Simulation summary

Crystal  Space group  Case  experiment  Functional  Remark  Result
ErZnPb  No. 216  -  -  SevenNet-l3i5 (machine-learned potential)  not the ground state  lowest optical phonon at the zone centre (negative if imaginary) 108.9 cm⁻¹
Na3Cl2Br  No. 187  biaxially strained by -3% in the (0001) plane  -  PBEsol  -  lowest optical phonon at the zone centre (negative if imaginary) 69.35 cm⁻¹; mean electronic relative permittivity 2.747
GeSi7  No. 146  -  -  LDA  -  lowest optical phonon at the zone centre (negative if imaginary) 127.6 cm⁻¹
Ba2TiSnO6  Fm-3m  at 6 GPa  -  rigid-ion Morse (force field)  -  lowest optical phonon at the zone centre (negative if imaginary) 131.8 cm⁻¹
Ru3Ni  P-6m2  +3% biaxial strain in the (0001) plane, other dimensions held  -  PBE  -  lowest optical phonon at the zone centre (negative if imaginary) 118.7 cm⁻¹
GaAlP2  No. 31  biaxially strained by +1.5% in the (001) plane  -  PBEsol  -  lowest optical phonon at the zone centre (negative if imaginary) 97.66 cm⁻¹
PtAg3  No. 221  biaxially strained by +2.25% in the (001) plane  -  PBE  -  lowest optical phonon at the zone centre (negative if imaginary) 91.95 cm⁻¹
SnSi3  No. 156  -  -  PBEsol  -  lowest optical phonon at the zone centre (negative if imaginary) 64.47 cm⁻¹
Ag3Bi  Pm-3m  -  -  PBE  doubtful: differences from other cells or methods may come from unequal k-meshes, smearings or other settings  lowest optical phonon at the zone centre (negative if imaginary) 60.46 cm⁻¹
PbI2  -  two-dimensional (2D) nanosheet  -  PBE  -  lowest optical phonon at the zone centre (negative if imaginary) 56.04 cm⁻¹
LiBeAs  No. 129  -  -  PBE  -  lowest optical phonon at the zone centre (negative if imaginary) 109.3 cm⁻¹; mean electronic relative permittivity 9.292; long-wavelength refractive index (mean over directions) 3.048
hcp Li  P63/mmc  -  -  PBEsol  doubtful  lowest optical phonon at the zone centre (negative if imaginary) 126.0 cm⁻¹
YSc2N3  P-3m1  -1.6% biaxial strain in the (0001) plane  -  MACE-MPA-0+D3(BJ) (machine-learned potential)  -  lowest optical phonon at the zone centre (negative if imaginary) 157.1 cm⁻¹
stishovite (SiO2)  No. 136  -3.6% [110] uniaxial strain, lateral dimensions fixed  unstrained SiO2 (amorphous): electronic permittivity = 2.25  PBEsol  -  lowest optical phonon at the zone centre (negative if imaginary) 202.5 cm⁻¹; mean electronic relative permittivity 3.432
PdNi2Si3  No. 99  -  -  MACE-MPA-0 (machine-learned potential)  -  lowest optical phonon at the zone centre (negative if imaginary) 66.45 cm⁻¹
Cu2ScAlO4  P2/m  -  -  PBE  -  lowest optical phonon at the zone centre (negative if imaginary) 62.84 cm⁻¹; mean electronic relative permittivity 5.820
B2 CoGa  Pm-3m  +3% biaxial strain in the (110) plane, other dimensions held  -  PBE  -  lowest optical phonon at the zone centre (negative if imaginary) 180.0 cm⁻¹
MgCd2Zn5Te8  No. 156  -  -  SevenNet-0 (machine-learned potential)  -  lowest optical phonon at the zone centre (negative if imaginary) 14.40 cm⁻¹
tetragonal CsAuCl3 perovskite  I4/mmm  -  -  PBEsol  -  lowest optical phonon at the zone centre (negative if imaginary) 37.61 cm⁻¹
WS2  -  two-dimensional (2D) nanosheet  -  PBEsol  -  lowest optical phonon at the zone centre (negative if imaginary) 296.8 cm⁻¹
BN  -  two-dimensional (2D) nanosheet, uniaxial ε = -1.2% along the shortest lattice translation  -  r²SCAN  -  lowest optical phonon at the zone centre (negative if imaginary) 826.5 cm⁻¹
SnO2  No. 154  -  -  PBE+U  -  lowest optical phonon at the zone centre (negative if imaginary) 86.04 cm⁻¹
CdZnTe2  No. 156  biaxially strained by +1.5% in the (0001) plane  -  PBE  -  lowest optical phonon at the zone centre (negative if imaginary) 34.43 cm⁻¹
H2ZnO2  -  two-dimensional (2D) nanosheet, biaxial strain ε_∥ = +0.5%  -  PET-OMat-S (machine-learned potential)  -  lowest optical phonon at the zone centre (negative if imaginary) 205.3 cm⁻¹